With DFT-r2SCAN, we obtain for PbHgCd₄O₄(BO₃)₂ (Pnma, No. 62) a volume of 12.9 Å³ per atom.